DFT results

We ran PBEsol on the band of the rock of BH2 bonded to Si (one mode per cell) at the reacting site after the step BH3(g) → BH2* + H* (at an adatom and the nearest rest atom (bare Si and bare Si)) on clean Si(111)-2×2 with adatoms (lateral cell size 1.5 nm²) (remark: the product may have lower forms) and found that its ν̃_harm is 560 cm⁻¹.

When the band of the symmetric Si-F stretch of F bonded to Si (one mode per cell) on F-covered amorphous SiO₂ (4.1 F nm⁻²) (lateral cell size 1.5 nm²) is calculated with PBEsol (remark: such values missed their lab check in r2SCAN+rVV10; one small patch, and a learned potential made the glass), the ν̃_harm is 889 cm⁻¹.

We ran rev-vdW-DF2 on the band of the symmetric N-H stretch of weakly hydrogen-bonded NH2 bonded to Si (2 modes per cell) at the reacting site before the step N-H* + SiMe3Cl → N-SiMe3* + HCl on β-Si₃N₄(0001) surface terminated with 6.0 NH₂ and 6.0 NH per nm² (lateral cell size 1.5 nm²) (remark: such values missed their lab check in r2SCAN+rVV10) and found that its intensity-weighted harmonic frequency ΣI_iω_i/ΣI_i is 3391 cm⁻¹.